* ordered Cd0.5Zn0.5S [P-4m2, no. 115]: RPBE heat of formation -0.7 eV per atom